DFT results

At the r2SCAN level, Co12Sc2As7 (P-6) shows an average QTAIM atomic volume of Sc of 10.8 Å^3, an average QTAIM atomic volume of Co of 11.3 Å^3 and an average QTAIM atomic volume of As of 16.0 Å^3.
According to r2SCAN+U, Sr4Mo3O10 (Immm) has an average QTAIM atomic volume of Sr of 16.5 Å^3, an average QTAIM atomic volume of Mo of 10.0 Å^3 and an average QTAIM atomic volume of O of 13.3 Å^3.
At the r2SCAN+rVV10 level, BaPb5S6 (C2/m) shows an average QTAIM atomic volume of Ba of 25.9 Å^3, an average QTAIM atomic volume of Pb of 24.9 Å^3 and an average QTAIM atomic volume of S of 29.4 Å^3.
At the r2SCAN level, Pd3Na4O8 (R-3m) shows an average QTAIM atomic volume of Na of 8.6 Å^3, an average QTAIM atomic volume of Pd of 11.5 Å^3 and an average QTAIM atomic volume of O of 14.4 Å^3.
According to r2SCAN, FeCr3W2 (R-3m) has an average QTAIM atomic volume of W of 16.6 Å^3, an average QTAIM atomic volume of Cr of 10.7 Å^3 and an average QTAIM atomic volume of Fe of 11.6 Å^3.
According to r2SCAN+rVV10, CsGd2CuSeS3 (Cmcm) has an average QTAIM atomic volume of Cs of 33.1 Å^3, an average QTAIM atomic volume of Gd of 17.0 Å^3, an average QTAIM atomic volume of Cu of 13.6 Å^3, an average QTAIM atomic volume of Se of 37.9 Å^3 and an average QTAIM atomic volume of S of 27.5 Å^3.
According to r2SCAN+rVV10, ScY2Rb3Te6 (C2/m) has an average QTAIM atomic volume of Rb of 29.5 Å^3, an average QTAIM atomic volume of Y of 16.6 Å^3, an average QTAIM atomic volume of Sc of 12.3 Å^3 and an average QTAIM atomic volume of Te of 49.2 Å^3.
At the r2SCAN+rVV10 level, Ba2Cd2O2TeS (P3m1) shows an average QTAIM atomic volume of Ba of 27.0 Å^3, an average QTAIM atomic volume of Cd of 21.1 Å^3, an average QTAIM atomic volume of O of 18.4 Å^3, an average QTAIM atomic volume of Te of 41.0 Å^3 and an average QTAIM atomic volume of S of 30.5 Å^3.
According to r2SCAN+rVV10, TlK3Br4 (I4/mmm) has an average QTAIM atomic volume of K of 22.0 Å^3, an average QTAIM atomic volume of Tl of 33.0 Å^3 and an average QTAIM atomic volume of Br of 45.7 Å^3.
At the r2SCAN+rVV10 level, C14H15NO5 (P-1) shows an average QTAIM atomic volume of C of 8.8 Å^3, an average QTAIM atomic volume of H of 6.2 Å^3, an average QTAIM atomic volume of O of 14.8 Å^3 and an average QTAIM atomic volume of N of 13.1 Å^3.
At the r2SCAN+rVV10 level, Bi2SbTe3 (P-3m1) shows an average QTAIM atomic volume of Bi of 27.3 Å^3, an average QTAIM atomic volume of Sb of 33.5 Å^3 and an average QTAIM atomic volume of Te of 39.0 Å^3.
According to r2SCAN+rVV10, Sn2MnSbTe5 (Cmc21) has an average QTAIM atomic volume of Mn of 14.2 Å^3, an average QTAIM atomic volume of Sn of 27.9 Å^3, an average QTAIM atomic volume of Sb of 27.7 Å^3 and an average QTAIM atomic volume of Te of 36.4 Å^3.
At the r2SCAN+rVV10 level, antimony selenoiodide (Pnma) shows an average QTAIM atomic volume of Sb of 24.4 Å^3, an average QTAIM atomic volume of Se of 29.5 Å^3 and an average QTAIM atomic volume of I of 42.2 Å^3.
According to r2SCAN, Ga2Sc4O (P21/m) has an average QTAIM atomic volume of Sc of 13.1 Å^3, an average QTAIM atomic volume of Ga of 35.2 Å^3 and an average QTAIM atomic volume of O of 12.4 Å^3.
At the r2SCAN+U level, La2AlVO6 (P21/c) shows an average QTAIM atomic volume of La of 17.1 Å^3, an average QTAIM atomic volume of Al of 3.1 Å^3, an average QTAIM atomic volume of V of 7.5 Å^3 and an average QTAIM atomic volume of O of 11.8 Å^3.
At the r2SCAN level, YbPb2SbO6 (C2/m) shows an average QTAIM atomic volume of Pb of 20.4 Å^3, an average QTAIM atomic volume of Yb of 11.8 Å^3, an average QTAIM atomic volume of Sb of 8.7 Å^3 and an average QTAIM atomic volume of O of 13.2 Å^3.
At the r2SCAN level, ScHf3Zn8 (P3m1) shows an average QTAIM atomic volume of Sc of 12.0 Å^3, an average QTAIM atomic volume of Hf of 17.3 Å^3 and an average QTAIM atomic volume of Zn of 16.4 Å^3.
At the r2SCAN level, Mn2YBC (Cm) shows an average QTAIM atomic volume of Y of 12.9 Å^3, an average QTAIM atomic volume of Mn of 11.4 Å^3, an average QTAIM atomic volume of B of 12.6 Å^3 and an average QTAIM atomic volume of C of 13.1 Å^3.
At the r2SCAN+rVV10 level, C34H42Cl2N2 (P-1) shows an average QTAIM atomic volume of C of 8.6 Å^3, an average QTAIM atomic volume of H of 6.6 Å^3, an average QTAIM atomic volume of N of 12.3 Å^3 and an average QTAIM atomic volume of Cl of 32.1 Å^3.
According to r2SCAN+U, MnZnF4 (P21/c) has an average QTAIM atomic volume of Zn of 8.7 Å^3, an average QTAIM atomic volume of Mn of 10.1 Å^3 and an average QTAIM atomic volume of F of 13.8 Å^3.
At the r2SCAN+rVV10 level, InZnRbBr4 (P21/m) shows an average QTAIM atomic volume of Rb of 28.1 Å^3, an average QTAIM atomic volume of Zn of 13.4 Å^3, an average QTAIM atomic volume of In of 32.4 Å^3 and an average QTAIM atomic volume of Br of 38.8 Å^3.
At the r2SCAN level, Ti3PdIn4 (P4/mmm) shows an average QTAIM atomic volume of Ti of 14.1 Å^3, an average QTAIM atomic volume of Pd of 18.1 Å^3 and an average QTAIM atomic volume of In of 22.5 Å^3.
At the r2SCAN+rVV10 level, C8H4MnO4 (P2/c) shows an average QTAIM atomic volume of Mn of 10.0 Å^3, an average QTAIM atomic volume of H of 6.6 Å^3, an average QTAIM atomic volume of C of 9.3 Å^3 and an average QTAIM atomic volume of O of 14.3 Å^3.
At the r2SCAN level, Ga3VTi5 (P63/mcm) shows an average QTAIM atomic volume of Ti of 12.5 Å^3, an average QTAIM atomic volume of V of 14.4 Å^3 and an average QTAIM atomic volume of Ga of 21.8 Å^3.